{"compound": "Y2Pt3Si", "space_group": "P6/mmm", "method": "r2SCAN", "average volume per atom [Å3/atom]": 20.0}
{"compound": "La2Ni3As4", "space_group": "P-4m2", "method": "HSE06", "computed band-gap energy [eV]": 0.00}
{"compound": "Tl5Se2Br", "space_group": "I4/mcm", "method": "r²SCAN+rVV10", "average volume per atom [Å3/atom]": 30.0}
{"compound": "ZnMoO4", "space_group": "C2221", "method": "r2SCAN", "net magnetization [Bohr magnetons per atom]": 0.00}
{"compound": "RaPtO3", "space_group": "P63mc", "method": "vdW-DF3-opt2", "crystal density [g/cm3]": 9.59, "formation energy with respect to competing phases [meV per atom]": -89}
{"compound": "BaAuSeF", "space_group": "Cmme", "method": "HSE06", "computed band-gap energy [eV]": 2.36}
{"compound": "Rb2CuAuCl6", "space_group": "I4/mmm", "method": "r²SCAN+rVV10", "net magnetization [Bohr magnetons per atom]": 0.00}
{"compound": "cubic CoO", "space_group": "Fm-3m", "method": "r2SCAN", "crystal density [g/cm3]": 6.58, "formation energy with respect to competing phases [meV per atom]": 120, "cohesive energy Ec [eV per atom]": 4.86, "experiment": "density 6.438 g/cm³ (rock salt, 299 K, X-ray density), cohesive energy 911.8 kJ/mol, or 4.725 eV per atom (standard enthalpy of atomisation at 298 K)"}
{"compound": "Rb2MoO4", "space_group": "Fddd", "method": "r2SCAN", "enthalpy of formation [eV per atom]": -2.26, "experiment": "Rb2MoO4 (C2/m): formation enthalpy -1493.7 kJ/mol"}
{"compound": "CoB", "space_group": "Cmcm", "method": "r2SCAN", "shear modulus μ [GPa]": 164, "E [GPa]": 420}
{"compound": "AlTaO4", "space_group": "C2/m", "method": "HSE06", "computed band-gap energy [eV]": 5.75}
{"compound": "FeNiSb2", "space_group": "P-3m1", "method": "r²SCAN+rVV10", "maximum atomic magnetic moment μ_max [μB]": 2.59, "magnetization [T]": 0.00, "unsigned degree of spin polarisation at EF [%]": 0.0, "lowest energy among non-FM spin configurations, referenced to FM [meV per magnetic atom]": -48}
{"compound": "CaMn3O6", "space_group": "R3", "method": "r2SCAN", "maximum atomic magnetic moment μ_max [μB]": 3.88, "magnetization [T]": 0.55}
{"compound": "LiNbB4", "space_group": "C2/m", "method": "r2SCAN", "shear modulus μ [GPa]": 167, "E [GPa]": 390}
{"compound": "Ca2Fe3As4", "space_group": "P2/c", "method": "r2SCAN", "net magnetization [Bohr magnetons per atom]": 0.26}
{"compound": "P8S19", "space_group": "P1", "method": "r²SCAN+D4", "average volume per atom [Å3/atom]": 25.2}
{"compound": "Li4Ge7O16", "space_group": "P2/m", "method": "r2SCAN", "enthalpy of formation [eV per atom]": -1.90}
{"compound": "Sr3UO6", "space_group": "P2_1/c", "method": "PBE", "enthalpy of formation [eV per atom]": -3.10, "experiment": "Sr3UO6 (P21): formation enthalpy -3263.5 kJ/mol (single crystal, 298.15 K, solution calorimetry)"}
{"compound": "SrCa2Br6", "space_group": "Pbcn", "method": "r²SCAN+rVV10", "enthalpy of formation [eV per atom]": -2.33}
{"compound": "Li2Pt", "space_group": "P6_3/mmc", "method": "r2SCAN", "crystal density [g/cm3]": 8.64, "cohesive energy Ec [eV per atom]": 3.34, "electronic density of states at the Fermi level N(EF) [per eV per atom]": 0.123}
{"compound": "ordered Hf0.5Zr0.5B2", "space_group": "Cmmm", "method": "r2SCAN", "net magnetization [Bohr magnetons per atom]": 0.00}
{"compound": "Ba3C2Te2", "space_group": "P-3m1", "method": "HSE06", "computed band-gap energy [eV]": 2.45}
{"compound": "IBrCl2", "space_group": "C2/m", "method": "r²SCAN+D4", "net magnetization [Bohr magnetons per atom]": 0.00}
{"compound": "SrMnCmO4", "space_group": "I4mm", "method": "r2SCAN", "remark": "the magnetic order is undecided", "maximum atomic magnetic moment μ_max [μB]": 6.34, "magnetization [T]": 0.38, "unsigned degree of spin polarisation at EF [%]": 100, "lowest energy among non-FM spin configurations, referenced to FM [meV per magnetic atom]": -19}